Computed values

Crystal & Space group & Case & Method & Remark & Result & lab value \\
\hline
Cd2SnGeAs4 & I-4 & at 600 K & r2SCAN+rVV10 & - & lattice thermal conductivity 3.0 W/m-K; lattice contribution to thermal conductivity in the isotopically pure limit 3.0 W/m-K; lattice thermal conductivity of a polycrystal with 100 nm grains 1.6 W/m-K; lattice thermal diffusivity 1.9 mm²/s; isochoric volumetric heat capacity 1.55 MJ/(m³ K); specific-heat-weighted anharmonic phonon linewidth in percent of frequency 3.4 & - \\
Mn$_2$CrSe$_6$ & C2/m, No. 12 & at 600 K & r2SCAN+rVV10 & metallic, and in good metals electrons carry most of the heat; the lattice part leaves out scattering by electrons, so may be too high & κ$_{ph}$ ∥ a 3.9 W/m-K; b-axis lattice thermal conductivity 8.4 W/m-K; lattice thermal conductivity along the c axis 3.3 W/m-K & - \\
ilmenite-type MgSnO$_3$ & - & at 300 K & r2SCAN & - & κ$_{ph}$ ∥ a 14 W/m-K; b-axis lattice thermal conductivity 14 W/m-K; lattice thermal conductivity along the c axis 13 W/m-K & MgSnO3 (phase not stated): thermal conductivity 8.08 W/(m K) (321.7 K, bulk density 5.18 g/cm3, water absorption 0.26%), thermal conductivity 0.0761 W/(cm K), or 7.61 W/(m K) (317.3 K, bulk density 5.18 g/cm3, water absorption 0.26%) \\
Ba$_3$Nb$_2$O$_2$(PO$_4$)$_4$ & P$\bar{1}$, No. 2 & at 300 K & r2SCAN & - & lattice thermal conductivity 0.89 W/m-K; lattice contribution to thermal conductivity in the isotopically pure limit 0.89 W/m-K; lattice thermal conductivity of a polycrystal with 100 nm grains 0.84 W/m-K; lattice thermal diffusivity 0.48 mm²/s; isochoric volumetric heat capacity 1.87 MJ/(m³ K); specific-heat-weighted anharmonic phonon linewidth in percent of frequency 5.7 & - \\